{"compound": "aqueous [Cu(C2H3O3)(H2O)]", "system": "T-shaped, singlet, ligand bound by 1 alcohol OH and 1 carboxyl O, protonated at coordinated alcohol O; ligand, in any protonation state: glycolate", "method": "B3LYP-D4/C-PCM with 12 explicit outer waters", "average bond distance between Cu and the carboxyl O of the ligand [angstrom]": 1.932, "mean d(Cu–OH, alcohol) [angstrom]": 2.361, "average Cu–O_w bond distance [angstrom]": 1.907, "number of H-bonds donated by the solute to the outer waters": 3, "number of H-bonds accepted from outer-shell waters": 4}